First-principles data

DFT (r2SCAN) gives InIrO (P-3) a ρ of 12.19 g/cm³, a ΔE vs. competing phases of 108 meV per atom, a cohesion energy of 5.09 eV/atom and a DOS at the Fermi level of 0.35 per eV per atom.
r²SCAN+rVV10 gives MoGe3P5 (P-3) a ρ of 4.35 g/cm³, a ΔE vs. competing phases of 95 meV per atom, a cohesion energy of 4.13 eV/atom and a DOS at the Fermi level of 0.08 per eV per atom.
DFT (r2SCAN) gives Cs15Bi(PO4)4Se4 (P1) a ρ of 4.29 g/cm³, a ΔE vs. competing phases of 55 meV per atom and a cohesion energy of 4.06 eV/atom.
DFT (r2SCAN) predicts that YNiB (Cmce) (no spin) has a ρ of 5.78 g/cm³, a cohesion energy of 5.46 eV/atom and a DOS at the Fermi level of 0.587 per eV per atom.